Computed values

amorphous InGaZnO4 of low density (5.53 g/cm³), O atom (bonded to 2 In, 1 Ga and 1 Zn; 3.96 Å from the defect) at interstitial H (charge -1; as a hydroxyl; nearest metals Ga at 2.4 Å, In at 2.6 Å, In at 2.7 Å, Ga at 2.7 Å and Ga at 2.9 Å) by r²SCAN (remark: such values missed their lab check; a learned potential made the glass; metals trap two of the electrons, and in HSE06 such forms are almost never as stable as charge +1) -> quadrupole coupling C_Q of ¹⁷O -2.97 MHz, field-gradient asymmetry η 0.88
a-In-Ga-O (cation ratio In:Ga = 1:1), O atom (bonded to 2 In and 2 Ga at 1.91 to 2.16 Å), defect-free, quenched sample 3 by HSE06 on r2SCAN geometries (remark: such values missed their lab check; a learned potential made the glass) -> quadrupole coupling C_Q of ¹⁷O 2.73 MHz
amorphous In-Ga-Zn-O (In:Ga:Zn = 1:3:6), O atom (bonded to 3 Ga; 3.78 Å from the defect) at interstitial H (charge -1; as a hydroxyl; nearest metals Zn at 2.5 Å, Zn at 2.5 Å, Zn at 2.6 Å, Zn at 2.8 Å and Zn at 3.0 Å) by LAK on r2SCAN geometries (remark: such values missed their lab check; a learned potential made the glass; it may ionize in a larger cell; metals trap two of the electrons, and in HSE06 such forms are almost never as stable as charge +1) -> quadrupole coupling C_Q of ¹⁷O 5.40 MHz
amorphous In-Ga-Zn-O (In:Ga:Zn = 1:2:1), O atom (bonded to 1 In, 2 Ga and 1 Zn at 1.89 to 2.29 Å), defect-free, quenched sample 3 by LAK on r2SCAN geometries (remark: such values missed their lab check; a learned potential made the glass; the sign means little, as η is near 1) -> quadrupole coupling C_Q of ¹⁷O 0.64 MHz
amorphous In-Ga-Zn-O (In:Ga:Zn = 5:1:3), O atom (bonded to 2 In and 1 Ga; 3.85 Å from the defect) at interstitial H (charge -1; as a hydroxyl; nearest metals Zn at 2.4 Å, Ga at 2.5 Å, In at 2.6 Å, In at 2.7 Å and In at 2.8 Å) by r²SCAN (remark: such values missed their lab check; a learned potential made the glass; metals trap two of the electrons, and in HSE06 such forms are almost never as stable as charge +1) -> quadrupole coupling C_Q of ¹⁷O 4.42 MHz, field-gradient asymmetry η 0.81
amorphous In-Ga-Zn-O (In:Ga:Zn = 4:1:1), O atom (bonded to 4 In; 3.18 Å from the defect) at an O vacancy holding one H (charge +1; as H on metal; the missing O was bonded to 3 In and 1 Zn; nearest metals Zn at 1.9 Å, In at 2.1 Å, In at 2.2 Å, In at 2.4 Å and In at 3.6 Å) by HSE06 on r2SCAN geometries (remark: such values missed their lab check; a learned potential made the glass) -> quadrupole coupling C_Q of ¹⁷O -1.22 MHz
amorphous In-Ga-Zn-O (In:Ga:Zn = 10:1:1), O atom (bonded to 4 In; 1.81 Å from the defect) at an O vacancy holding one H (charge +1; as H on metal; the missing O was bonded to 4 In; nearest metals In at 2.1 Å, In at 2.2 Å, In at 2.3 Å, In at 2.6 Å and In at 3.5 Å) by LAK on r2SCAN geometries (remark: such values missed their lab check; a learned potential made the glass; the sign means little, as η is near 1) -> quadrupole coupling C_Q of ¹⁷O -2.29 MHz
amorphous In-Ga-Zn-O (In:Ga:Zn = 2:1:1), O atom (bonded to 4 In; 3.59 Å from the defect) at an O vacancy holding one H (charge +1; as H on metal; the missing O was bonded to 3 In and 1 Zn; nearest metals Zn at 1.9 Å, In at 2.2 Å, In at 2.4 Å, In at 2.6 Å and In at 3.5 Å) by r²SCAN (remark: such values missed their lab check; a learned potential made the glass) -> quadrupole coupling C_Q of ¹⁷O 2.75 MHz, field-gradient asymmetry η 0.60
amorphous In-Ga-Zn-O (In:Ga:Zn = 1:3:2), O atom (bonded to 2 Ga and 2 Zn; 3.04 Å from the defect) at an O vacancy holding one H (charge -1; as H on metal; the missing O was bonded to 1 In, 1 Ga and 2 Zn; nearest metals Ga at 1.5 Å, Zn at 1.9 Å, Zn at 2.6 Å, In at 2.7 Å and Ga at 3.6 Å) by HSE06 on r2SCAN geometries (remark: such values missed their lab check; a learned potential made the glass; it may ionize in a larger cell; metals trap two of the electrons, and in HSE06 such forms are almost never as stable as charge +1) -> quadrupole coupling C_Q of ¹⁷O -2.07 MHz
amorphous In-Ga-Zn-O (In:Ga:Zn = 5:1:6), O atom (bonded to 2 In and 1 Zn; 1.82 Å from the defect) at interstitial H (charge -1; as a hydroxyl; nearest metals In at 2.6 Å, Zn at 2.6 Å, In at 2.7 Å, Zn at 2.7 Å and In at 2.8 Å) by LAK on r2SCAN geometries (remark: such values missed their lab check; a learned potential made the glass; the structure isn't a minimum in HSE06; it may ionize in a larger cell; metals trap two of the electrons, and in HSE06 such forms are almost never as stable as charge +1; the sign means little, as η is near 1) -> quadrupole coupling C_Q of ¹⁷O 2.93 MHz
amorphous In-Ga-Zn oxide (In:Ga:Zn = 1:1:2), O atom (bonded to 3 In and 1 Ga; 3.81 Å from the defect) at interstitial H (charge -1; as H on metal; nearest metals Zn at 1.7 Å, In at 1.9 Å, Zn at 2.7 Å, Ga at 2.9 Å and Zn at 3.4 Å) by LAK on r2SCAN geometries (remark: such values missed their lab check; a learned potential made the glass; usually not the lowest form at this charge; includes a lasting rearrangement of the glass; the sign means little, as η is near 1) -> quadrupole coupling C_Q of ¹⁷O -1.47 MHz
amorphous In-Ga-Zn-O (In:Ga:Zn = 3:1:2), O atom (bonded to 3 In and 1 Zn; 3.46 Å from the defect) at an O vacancy holding one H (charge +1; as H on metal; the missing O was bonded to 1 In, 1 Ga and 2 Zn; nearest metals Zn at 2.0 Å, Zn at 2.0 Å, In at 2.5 Å, Ga at 2.9 Å and Ga at 3.2 Å) by r²SCAN (remark: such values missed their lab check; a learned potential made the glass) -> quadrupole coupling C_Q of ¹⁷O -2.29 MHz, field-gradient asymmetry η 0.33
amorphous In-Ga oxide (In:Ga = 3:1), O atom (bonded to 4 In; 2.55 Å from the defect) at an O vacancy holding one H (charge +1; as H on metal; the missing O was bonded to 4 In; nearest metals In at 2.0 Å, In at 2.4 Å, In at 2.5 Å, In at 2.6 Å and In at 3.2 Å) by r²SCAN (remark: such values missed their lab check; a learned potential made the glass) -> quadrupole coupling C_Q of ¹⁷O 3.54 MHz, field-gradient asymmetry η 0.39
a-Ga-Zn-O (cation ratio Ga:Zn = 1:2), O atom (bonded to 1 Ga and 3 Zn at 1.92 to 2.39 Å), defect-free, quenched sample 1 by HSE06 on r2SCAN geometries (remark: such values missed their lab check; a learned potential made the glass) -> quadrupole coupling C_Q of ¹⁷O -3.15 MHz
amorphous Ga-Zn oxide (Ga:Zn = 2:1), O atom (bonded to 2 Ga and 2 Zn; 2.75 Å from the defect) at an O vacancy holding one H (charge +1; as H on metal; the missing O was bonded to 2 Ga and 1 Zn; nearest metals Ga at 1.8 Å, Zn at 2.2 Å, Ga at 2.8 Å, Ga at 3.1 Å and Ga at 3.3 Å) by HSE06 on r2SCAN geometries (remark: such values missed their lab check; a learned potential made the glass) -> quadrupole coupling C_Q of ¹⁷O -2.58 MHz
amorphous In-Ga-Zn-O (In:Ga:Zn = 3:2:1), O atom (bonded to 1 In, 1 Ga and 1 Zn; 3.83 Å from the defect) at an O vacancy (charge +2; the missing O was bonded to 2 In and 1 Zn; nearest metals In at 2.3 Å, In at 2.6 Å, Zn at 2.8 Å, Ga at 2.9 Å and Ga at 3.4 Å) by HSE06 on r2SCAN geometries (remark: such values missed their lab check; a learned potential made the glass) -> quadrupole coupling C_Q of ¹⁷O -5.28 MHz
a-In-Ga-O (cation ratio In:Ga = 1:2), O atom (bonded to 2 In and 2 Ga; 2.51 Å from the defect) at interstitial H (charge +1; as a hydroxyl; nearest metals Ga at 2.3 Å, In at 2.5 Å, In at 2.5 Å, Ga at 2.7 Å and Ga at 2.9 Å) by r²SCAN (remark: such values missed their lab check; a learned potential made the glass) -> quadrupole coupling C_Q of ¹⁷O -3.26 MHz, field-gradient asymmetry η 0.54
amorphous In-Ga-Zn-O (In:Ga:Zn = 4:2:3), O atom (bonded to 1 Ga and 3 Zn at 1.94 to 2.11 Å), defect-free, quenched sample 4 by r²SCAN (remark: such values missed their lab check; a learned potential made the glass) -> quadrupole coupling C_Q of ¹⁷O 3.06 MHz, field-gradient asymmetry η 0.61
amorphous In-Ga-Zn oxide (In:Ga:Zn = 3:1:1), O atom (bonded to 2 In and 1 Ga at 1.85 to 2.10 Å), defect-free, quenched sample 1 by r²SCAN (remark: such values missed their lab check; a learned potential made the glass) -> quadrupole coupling C_Q of ¹⁷O 4.51 MHz, field-gradient asymmetry η 0.33
amorphous form of In2O3, O atom (bonded to 4 In at 2.11 to 2.34 Å), defect-free, quenched sample 3 by r²SCAN (remark: such values missed their lab check; a learned potential made the glass) -> quadrupole coupling C_Q of ¹⁷O -1.82 MHz, field-gradient asymmetry η 0.51